Calculated properties

* Sc2BiAlO6 (space group R3): SevenNet-0 (machine-learned potential) volume 12.1 Å³ per atom
* LiCaMg2 (space group P4/mmm), (110) surface, 7.7 Å film: PET-MAD-S 1.6 (machine-learned potential) surface energy 0.58 J/m²
* rhombohedral Ga2NP (space group R3m, rhombohedral), neutral interstitial H (H_i), periodic cell with 28 atoms: MS2 (remark: doubtful) density of states within about 0.4 eV of the Fermi level 0.088 states/eV per atom
* rock-salt BaTe (space group Fm-3m), (110) surface, 10.0 Å film: PBE+D3 ionization energy 3.49 eV; vs experiment: BaTe (cubic, Fm-3m): ionisation energy = 4.8 eV (298 K, photoelectric threshold)
* TiTaAl6 (space group P4/mmm), neutral Al-on-Ta antisite, 32-atom cell: PBEsol density of states within about 0.4 eV of the Fermi level 0.326 states/eV per atom
* hexagonal WMoS2Te2 (space group P-6m2, hexagonal), P substituting for S (P_S), ε_biaxial = -1.6%, strain plane (0001) in the ordered-cell basis, doping level 1/8: rVV10 substitution energy 1.18 eV
* HfZr2TiO8 (space group I-4), neutral Ti vacancy, 48-atom cell, from the pure elements: r2SCAN+D3(BJ)-ATM formation energy 15.82 eV
* Zn2BVAs4 (space group I-4), (100) surface, 5.3 Å film: PBEsol electron affinity 4.55 eV
* Lu2SO2 (space group Ima2): PBEsol+D3 (remark: doubtful: the result may have an error that comes from the set-up or the analysis) electron effective mass 0.87 electron masses
* trigonal ordered ZnSe0.5Te0.5 (space group P3m1, trigonal), neutral Se-on-Zn antisite defect (Se_Zn) (next to 1 Se and 3 Te), periodic cell with 36 atoms: PBE mean outward shift of the defect site's first shell of neighbours 0.148 Å, largest shift of a host atom 0.363 Å
* HfTi3O8 (space group Cmmm), neutral Ti vacancy (site 2 of 2), 24-atom cell, from the pure elements: PBEsol formation energy 15.54 eV
* rhombohedral InScO3 (space group R3c, rhombohedral): PBEsol (remark: without LO-TO splitting) highest zone-center phonon 624 cm⁻¹